First-principles data

At the ωB97M-V/SMD//B3LYP-D4 with no outer waters level, the aqueous [Sr(C6H6O7)(H2O)6] complex (dodecahedral, singlet, ligand bound by 2 carboxyl O, protonated at alcohol O and carboxyl O; ligand, in any protonation state: citrate) shows a net atomic charge of strontium from intrinsic atomic orbitals of 1.77 e, a q(citrate), IAO of -1.85 e, an average H2O ligand charge (IAO) of 0.01 e and a q_IAO(most positive H) of 0.424 e.
At the ωB97M-V/SMD//B3LYP-D4 with no outer waters level, the aqueous [Sr(C5H7O2)(OH)(H2O)5] complex (distorted dodecahedral, singlet, ligand bound by 2 carbonyl O; ligand, in any protonation state: acetylacetonate) shows a net atomic charge of strontium from intrinsic atomic orbitals of 1.78 e, an intrinsic atomic orbital charge on the acetylacetonate ligand of -0.87 e, an average H2O ligand charge (IAO) of -0.02 e, a sum of IAO atomic charges over the OH ligand of -0.80 e and a q_IAO(most positive H) of 0.423 e.